| Compound | System | Functional | Remark | Transition level above valence band of orthorhombic HfO2 (+2/+1) [eV] |
|---|---|---|---|---|
| oxygen vacancy with added NH near the interface of orthorhombic HfO2(100) on amorphous SiO2 | depth into orthorhombic HfO2 from interface 1: 0.3 Å | TASK | one site in one model; a metastable level in HSE06; a nearby site is lower; a lower state of another sort isn't counted; includes a wider rearrangement of the stack; its depth differs with its charge; the same calculation in HSE06 missed its lab check | 0.80 |